DFT results

V3CoNi2Si3 (P3m1), (11-20) surface, 5.6 Å film
functional: hybrid DFT (HSE06)
density of electronic states g(E) within roughly 0.2 eV on either side of the Fermi level: 0.441 states/eV per atom

Ba4SrGaAl5 (P-6m2), neutral Al vacancy (3-fold site), 33-atom cell
functional: BEEF-vdW
density of electronic states g(E) within roughly 0.4 eV on either side of the Fermi level: 0.687 states/eV per atom